DFT results

Within HSE06, the (1 0 1) AgAu2Mg2 surface (space group #127) (t_film = 11.9 Å) is found to have a calculated electronic band gap of 0.0 eV.
Within r²SCAN, the (1 1 0) Ge2NiRuTi2 surface (space group #31) (t_film = 9.7 Å) is found to have a density of states N(E) averaged over approximately EF ± 0.2 eV of 0.664 states/eV per atom.
A neutral O interstitial defect in Si6Ti9V (space group #149) (32-atom supercell) was studied in HSE06, where its density of states N(E) averaged over approximately EF ± 0.4 eV equals 0.398 states/eV per atom.
A (1 1 0)-oriented surface of KBr3 (potassium tribromide) (space group #2) (t_film = 10.9 Å) was studied in PBEsol, where its surface energy γ equals 0.1 J/m^2.
Within PET-OMat-S (machine-learned potential), Hf4NiSi (space group #124) is found to have a volume per atom of 18 Å³ per atom.
Within TPSS, a neutral Hf monovacancy (13-fold site) in Al2Hf6Ru (space group #189) (27-atom supercell) is found to have a density of states N(E) averaged over approximately EF ± 0.4 eV of 0.969 states/eV per atom.
A neutral Al monovacancy (site 3 of 3) in Al3Ga3InSb7 (space group #1) (vs. pure elements, 28 atoms/cell) was studied in PBEsol (remark: doubtful), where its E_form equals 2.1 eV.
Within HSE12, the (10-10) AgMg6Pt2 surface (space group #164) (t_film = 11.9 Å) is found to have a calculated electronic band gap of 0.0 eV.
Within PBEsol, LaRuSi2 (space group #11) is found to have a heat of formation of -0.9 eV/atom.
Within r2SCAN+D3(BJ), the (1 1 0) AgRuScZr surface (space group #99) (t_film = 4.5 Å) is found to have a density of states N(E) averaged over approximately EF ± 0.2 eV of 0.665 states/eV per atom.
The (110) surface of Hf2MnIn (space group P4/mmm) (6.6 Å film) was studied in PBEsol, where its density of states N(E) averaged over approximately EF ± 0.2 eV equals 1.053 states/eV per atom.
Within PET-MAD-S 1.6 (machine-learned potential), Ag3Pt (space group #187) is found to have a bulk modulus K of 119 GPa.
CuGeSc (space group #189) was studied in vdW-DF3-opt2, where its density of states N(E) averaged over approximately EF ± 0.4 eV equals 0.231 states/eV per atom.
A film, in (110) orientation, of AgGaPd2 (thickness of about 8 Å, with substitution of the outermost Ag by Cu) was studied in r²SCAN, where its calculated electronic band gap equals 0.0 eV.
Within PBEsol, the (1 1 0) AlFeMnNb surface (space group #216) (t_film = 6.2 Å) is found to have a work function Φ of 4.7 eV.
the (1 0 0) CoNiRu surface (space group #107) (t_film = 10.2 Å) was studied in MACE-MPA-0 (machine-learned potential), where its surface energy γ equals 2.5 J/m^2.
Within HSE06, a film, in (101) orientation, of Au4Rh (~10 Å slab cut parallel to the {531} planes of the cubic parent structure) is found to have a calculated electronic band gap of 0.0 eV.
Within LDA, ordered ZrRhSb0.25As0.75 (space group #215) (remark: doubtful: it includes the strain energy of another functional's geometry) is found to have a heat of formation of -1.0 eV/atom.
Cl2F2La2Se (space group #166) was studied in PET-MAD-S 1.6+D3(BJ) (machine-learned potential), where its stiffness matrix element C44 equals 19.28 GPa and its ν (Hill average) equals 0.275.
Within r2SCAN+SOC, a neutral Au-on-Y antisite in Ca2YAu3 (space group Cmmm) (24-atom cell, from the pure elements) (remark: doubtful: it includes the strain energy of another functional's geometry) is found to have an E_form of 0.7 eV.
Within r2SCAN+D3(BJ), TiHf2PtSe8 (space group P2/m) is found to have a ρ_calc of 7.236 g/cm^3, a mean NN distance of 2.571 Å, a lattice parameter a of 6.267 Å, a lattice constant b of 3.693 Å, a unit-cell parameter c of 12.21 Å and a conventional unit cell angle β of 90.64 degrees.
Within r²SCAN, the (0 0 1) rock-salt chromium mononitride surface (t_film = 18.2 Å) (remark: not the ground state) is found to have a density of states N(E) averaged over approximately EF ± 0.2 eV of 0.301 states/eV per atom, a near-EF spin polarization of 76.70 % and a max. atomic spin moment ms of 2.943 μB.
Ge substituting for Ga in Ga2S3 (gallium sesquisulfide) (space group #109) (dopant: Ge, 6.25%) was studied in r²SCAN, where its total spin magnetic moment of the cell equals 1 μB and its max. atomic spin moment ms equals 0.198 μB.
Ti substituting for Cr (site 1 of 3) in Cr3N8W5 (space group #156) (dopant: Ti, 16.7%) was studied in r²SCAN, where its average bond length at the dopant site (4 nearest neighbors) equals 2.013 Å and its change in average atomic volume equals -0.316 %.
Within TM, Ag3NiPtY3 (space group #190) (remark: doubtful: it includes the strain energy of another functional's geometry) is found to have a mixing energy relative to Y3Pt2Ag3 and Y3Ni2Ag3 in the P-62m structure of 5.629 meV per atom.
Within optPBE-vdW, a neutral Co monovacancy (next to 4 Co, 4 Ru and 4 W) in Co3Ru3TiW (space group #99) (vs. pure elements, 32 atoms/cell) (remark: doubtful: it includes the strain energy of another functional's geometry) is found to have an E_form of 2.0 eV.
Within PBEsol, ordered Zr0.5Ti0.5Pd (space group #123) (remark: without LO-TO splitting) is found to have an ω_max(Γ) of 246 1/cm.
Within PET-OMat-S (machine-learned potential), S substituting for Sb (site 1 of 2) in In7P2As2Sb3 (space group I-4m2) (1 in 6) is found to have an energy of substitution of -0.6 eV.
Within r²SCAN, a neutral Cu monovacancy in CuNiRu2 (space group #123) (36-atom supercell) is found to have an average outward movement of the atoms coordinating the defect site of -0.050 Å and a largest host-atom relaxation distance of 0.066 Å.
the (0 1 0) ordered In0.2Ga0.8As surface (space group #8) (t_film = 6.1 Å) was studied in HSE12s, where its calculated smallest direct gap equals 1.308 eV. Measurements on In0.2Ga0.8As (alloy, F-43m) find a band gap of 1.13 eV (film, 300 K, direct, epitaxial single crystal on (100) GaAs, n = 1e17 to 1e18 cm-3, electroreflectance).
the (1 0 0) BaCa3Pd surface (space group #107) (t_film = 5.7 Å) was studied in HSE06 (remark: doubtful), where its valence band maximum below the vacuum level equals 2.5 eV.
Within rev-vdW-DF2, filled skutterudite BaGe12Pt4 is found to have a density of states N(E) averaged over approximately EF ± 0.4 eV of 0.509 states/eV per atom.